First-principles data

At the DFT-PBEsol level, a neutral Sn-on-Si antisite (site 1 of 5) in Sn2Ge5Si5 (P1) (36-atom cell) shows a mean outward shift of the defect site's first shell of neighbours of 0.177 Å and a largest shift of a host atom of 0.191 Å. According to vdW-DF, a (0001) slab of elemental ruthenium (approximately 8 Å thick) has a work function of 4.77 eV. According to DFT (r2SCAN), orthorhombic SnSi3GeC5 (C222_1, #20) has a volume of 11.7 Å³ per atom. According to PBE+D3(BJ), a neutral O interstitial in TaMoS2Te2 (P-6m2) (24-atom cell) has a largest shift of a host atom of 0.711 Å.